Calculated properties

Within HSE06 ΔSCF on r2SCAN+rVV10 geometries, a surface Ga atom (bonded to 3 O, and to Cl of the adsorbate; 1.1 Å below the adsorbate-free surface's top heavy atom) beside reacted MoO2Cl2 (split into ClMoO2 (on O) and Cl (on Ga)) on am-InGaZnO4 with a surface OH concentration of 6.9 per nm² (surface coverage 0.86 nm⁻²) (remark: its lab check passed, but had no case like this; one small patch, and a learned potential made the glass; the surface is metastable, as it has a lower form; its calibration, in a metal, may not carry over; other products may be lower) is found to have a Ga 2p3/2 binding energy (referenced to the vacuum level of the adsorbate-free surface, calibrated to one measured line) of 1122.68 eV.